First-principles data

1. AlCu4WTi2 (P21/m, no. 11), (100)-oriented surface, 11.6 Å film: OFR2 mean density of states in a window of roughly ±0.2 eV centred on EF 0.894 states/eV per atom
2. BiIn2SbTe6 (Pm), sheet, 1 layer: PBEsol+D3 (remark: doubtful) CBM depth below vacuum 4.5 eV
3. DyCuAs2 (P4/nmm), (100) surface, 3.9 Å film: BEEF-vdW E_vac − EF 4.7 eV
4. V3SrO8 (C2/m, no. 12), (110)-oriented surface, 4.7 Å film: GGA-PBEsol valence band maximum below the vacuum level 5.6 eV
5. GaRbF3 (P1, no. 1), neutral interstitial copper, 30-atom cell: HLE16 total magnetic moment per cell 0.996 μB, largest local magnetic moment (spin contribution) 0.265 μB
6. In3Ag2Au5 (C2/c, no. 15), (001)-oriented surface, 7.7 Å film: HISS E_vac − EF 4.5 eV
7. Cr3Ta13 (Amm2, no. 38): HSE mean density of states in a window of roughly ±0.4 eV centred on EF 0.937 states/eV per atom
8. PtSc, film, in (110) orientation,, about 14 Å thick, with Pd for the outermost Pt: r²SCAN E_vac − EF 3.7 eV
9. PbZn3Se4 (Pm-3m, no. 221): HSE calculated VBM–CBM gap 0.0 eV
10. Fe2CoGe (F-43m), Sc substituting for Fe (next to 4 Fe and 4 Ge), 1 in 16: r²SCAN substitutional energy 0.0 eV
11. Ga3PAs2 (Cmc21), (010) surface, 10.2 Å film: HSE CBM depth below vacuum 3.6 eV
12. NbBiBa2O6 (C2/m, no. 12): GGA-PBEsol ΘD (elastic) 330.5 K